CaF2-type NiSi2, lithium substitutional on nickel by RPBE (remark: not checked against measurements) -> one third of the trace of the isotropic elastic dipole tensor, Tr(P)/3 (positive if the defect expands the lattice) 4.2 eV